Computed values

GGA-PBEsol gives the band of the rock of CH3 bonded to Si (mixed with the rock of CH3 bonded to Si and W; the lower in wavenumber of 2 such; one mode per cell) at the reacting site after the step SiMe3(NMe2) → SiMe3* + NMe2* on bare W(110) surface (simulation cell of 1.1 nm²) (remark: not checked against measurements; the product may have lower forms) an integrated IR absorption intensity per cell, polarised along the surface normal of 1.2 km/mol.